Computed values

According to BEEF-vdW, Bi substituting for Te in Pt2Se3Te (Pm) (1 in 4) has a density of states within about 0.4 eV of the Fermi energy of 0.286 states/eV per atom.

According to DFT-HSE06, germanium replacing gallium (10-fold site) in Ga<sub>3</sub>Cu<sub>2</sub>Sc<sub>3</sub> (Cmcm) (1 out of 18) has a density of states within about 0.4 eV of the Fermi energy of 0.403 states/eV per atom.

According to DFT-PBEsol, Ta substituting for V in V3Te (Pm-3n) (1 in 24) has a density of states within about 0.4 eV of the Fermi energy of 0.643 states/eV per atom.

At the DFT-HSE06 level, lithium replacing copper in Al<sub>4</sub>CuPd<sub>3</sub>La<sub>2</sub> (P-4m2) (1 out of 4) shows a density of states within about 0.4 eV of the Fermi energy of 0.556 states/eV per atom.